Computed values

When an H atom (of a hydroxyl; nearest O at 0.982 and 1.83 Å; its O has Ga at 1.85 Å (which has 4 O), Zn at 2.12 Å (4 O)) at interstitial H (charge +1; as a hydroxyl; nearest metals Ga at 2.3 Å, Zn at 2.4 Å, Zn at 2.8 Å, Ga at 3.0 Å and Ga at 3.3 Å) in amorphous ternary oxide containing gallium and zinc in a mole ratio of 5 to 1 is calculated with HSE06 on r²SCAN geometries (remark: such values missed their lab check, which had only other elements; a learned potential made the glass), the C_Q(²H) is 0.240 MHz and the η (EFG) is 0.11. When an H atom (of a hydroxyl; nearest O at 0.967 and 2.15 Å; its O has Ga at 1.91 Å (which has 4 O), Ga at 2.12 Å (5 O)) at interstitial H (charge -1; as a hydroxyl; nearest metals Ga at 2.6 Å, Ga at 2.7 Å, In at 2.9 Å, Ga at 3.0 Å and Ga at 3.4 Å) in amorphous form of InGaZnO4 is calculated with DFT-r2SCAN (remark: such values missed their lab check, which had only other elements; a learned potential made the glass; metals trap two of the electrons, and in HSE06 such forms are almost never as stable as charge +1; includes a lasting rearrangement of the glass), the C_Q(²H) is 0.293 MHz and the η (EFG) is 0.05. We ran HSE06 on r²SCAN geometries on an H atom (of a hydroxyl; nearest O at 0.972 and 2.00 Å; its O has Zn at 2.06 Å (which has 4 O), Zn at 2.07 Å (4 O), Zn at 2.12 Å (4 O)) at interstitial H (charge +1; as a hydroxyl; nearest metals Zn at 2.3 Å, Zn at 2.4 Å, Zn at 2.5 Å, Zn at 2.8 Å and In at 3.3 Å) in amorphous ternary oxide containing indium and zinc in a mole ratio of 1 to 3 (remark: such values missed their lab check, which had only other elements; a learned potential made the glass; includes a lasting rearrangement of the glass) and found that its C_Q(²H) is 0.284 MHz and its η (EFG) is 0.06. When an H atom (neighbours In at 1.78 Å (which has 4 O), In at 2.00 Å (4 O); nearest O at 2.22 and 2.64 Å) at interstitial H (charge -1; as H on metal; nearest metals In at 1.8 Å, In at 2.0 Å, Ga at 2.4 Å, Ga at 3.3 Å and Ga at 3.6 Å) in amorphous In-Ga oxide (In:Ga = 2:1) is calculated with LAK on r²SCAN geometries (remark: such values missed their lab check, which had only other elements; a learned potential made the glass; usually not the lowest form at this charge), the C_Q(²H) is 0.050 MHz and the η (EFG) is 0.81.